{"formula": "orthorhombic RuCa2O3I", "sg": "Cmcm", "xc": "r²SCAN+rVV10", "mean atomic volume [Å^3/atom]": 15.8}
{"formula": "trigonal ThCdBr6", "sg": "P-31c", "xc": "r²SCAN+D4", "calculated density [g cm⁻³]": 4.92}